First-principles data

According to r2SCAN+rVV10, SnGeSTe (Pm) has a lattice constant a of 4.693 Å, a lattice constant b of 4.025 Å, a lattice constant c of 11.24 Å, a density of 5.490 g/cm³, a mean distance to the nearest neighbour of 2.631 Å and a β of the conventional cell of 90.86 °.
At the r2SCAN+D4 level, Te2Se (R3m) shows a volume of 31.1 Å³/atom.
According to SOGGA, the SrV3O8(110) surface (C2/m) (t_film = 9.3 Å) (remark: doubtful: it includes the strain energy of another functional's geometry) has a surface energy of 0.96 J/m2.
According to r2SCAN meta-GGA, Sb_Bi in platinum dibismuthide (P-3m1) (5.56% Sb substitution) has a density of states within about 0.4 eV of the Fermi level of 0.555 states/eV per atom.
According to r2SCAN+SOC, the (010) surface of YIrSi (Pnma) (8.4 Å film) has a work function of 3.72 eV.
According to HISS, the (111) surface of RaF2 (Fm-3m) (11.0 Å film) has an electron affinity of 0.88 eV.
According to HSE06 hybrid DFT, Mn6Co5Pt (Immm) has a magnetic moment of 2.49 μB/atom.
At the GGA-PBEsol level, the L12 Fe3Ni(111) surface (Pm-3m) (t_film = 4.0 Å) shows a density of states within about 0.2 eV of the Fermi level of 1.129 states/eV per atom, a spin polarisation near the Fermi level of -72.40 % and a largest spin moment on one atom of 2.675 μB.